Formula	System	Theory	Remark	C_Q (e²qQ/h) of ¹¹⁵In [MHz]	η$_Q$
amorphous In-Ga-Zn oxide (In:Ga:Zn = 2:2:1)	In atom (bonded to 6 O; 2.75 Å from the defect) at interstitial H (charge +1; as a hydroxyl; nearest metals In at 2.3 Å, In at 2.6 Å, In at 2.7 Å, In at 2.7 Å and Ga at 3.0 Å)	r2SCAN meta-GGA	such values missed their lab check, which had only other elements; a learned potential made the glass; includes a lasting rearrangement of the glass; the sign means little, as η is near 1	-136	0.99